When neutral Al on the Rh site in RhCu$_{2}$Al$_{4}$ (space group Cmmm) (supercell size: 42 atoms) is calculated with vdW-DF, the DOS within ~0.4 eV of E$_{F}$ is 0.204 states/eV per atom. When ikunolite (Bi$_{4}$S$_{3}$) is calculated with vdW-DF2, the DOS within ~0.4 eV of E$_{F}$ is 0.197 states/eV per atom. When Ti substituting for Y in MgY$_{2}$Sn$_{9}$ (space group P4/mmm) (1 of 4 replaced) is calculated with AM05, the DOS within ~0.4 eV of E$_{F}$ is 0.546 states/eV per atom. When a neutral native Ta interstitial in YTaGe (space group I4/mmm) (supercell size: 30 atoms) is calculated with HSE06, the DOS within ~0.4 eV of E$_{F}$ is 0.532 states/eV per atom.